DFT results

Li$_5$B$_4$ in P$\bar{3}$m1, #164, spin-orbit: if heavy
functional: phonons alone in r2SCAN, at 300 K
ρ$_{ph}$(300 K) from r2SCAN with any SOC correction: 13.67 uOhm cm
electron MFP at 300 K (r²SCAN, incl. SOC correction if any): 13.1 nm

Al$_3$Ge in P2/c, #13, without spin polarization
functional: r2SCAN
atomic volume: 18.4 Å³ per atom

gallium(II) sulfide in Pnnm, #58
functional: r2SCAN
G: 22 GPa
tensile modulus: 55 GPa

aluminum antimonate in Cmm2, #35
functional: r2SCAN
compression modulus: 223 GPa